crystal	case	functional	result
B1-phase Zn₀.₆₇Mg₀.₃₃O with Sr occupying 4.17% of cation sites	fully relaxed, single Zn₃₀Mg₁₆Sr₂O₄₈ SQS	r²SCAN+rVV10	effective coordination number of Zn 5.9; mean bond length of Zn 2.137 Å; effective coordination number of Mg 5.9; mean bond length of Mg 2.109 Å; effective coordination number of Sr 6.0; mean bond length of Sr 2.328 Å
Zn:Hf₀.₅Zr₀.₅O₂ in the antipolar Pbca phase, 3.12 cation% Zn, with compensating V_O on 1.56% of O sites	film constrained in plane to the (001) net of the polar phase, biaxially strained by -2%, own lowest-energy orientation, alloy modeled by one Zr₁₆Hf₁₅ZnO₆₃ SQS	r²SCAN+rVV10	effective coordination number of Zn 5.8; mean bond length of Zn 2.141 Å; effective coordination number of Hf 6.7; mean bond length of Hf 2.126 Å; effective coordination number of Zr 6.8; mean bond length of Zr 2.147 Å
vacancy-compensated Zn-doped Pca2₁ ZrO₂, Zn on 3.12% of cation sites and vacancies on 1.56% of O sites	(001) film, ε_xx = ε_yy = +2%, single SQS cell (Zr₃₁ZnO₆₃)	r²SCAN+rVV10	effective coordination number of Zn 5.0; mean bond length of Zn 2.083 Å; effective coordination number of Zr 6.5; mean bond length of Zr 2.151 Å; effective coordination number of O 3.3; mean bond length of O 2.150 Å
wurtzite ZnO with scandium substituted on 8.33% of cation sites and a compensating cation-vacancy concentration of 4.17% of cation sites	fully relaxed, single Zn₄₂Sc₄O₄₈ SQS	r²SCAN+rVV10	effective coordination number of Zn 4.0; mean bond length of Zn 1.967 Å; effective coordination number of Sc 4.1; mean bond length of Sc 2.012 Å; effective coordination number of O 3.8; mean bond length of O 1.970 Å
wurtzite Zn₀.₆₇Mg₀.₃₃O with gallium substituted on 8.33% of cation sites and a compensating cation-vacancy concentration of 4.17% of cation sites	fully relaxed, single Zn₂₆Mg₁₆Ga₄O₄₈ SQS	r²SCAN+rVV10	effective coordination number of Zn 4.0; mean bond length of Zn 1.967 Å; effective coordination number of Mg 4.0; mean bond length of Mg 1.961 Å; effective coordination number of Ga 3.9; mean bond length of Ga 1.864 Å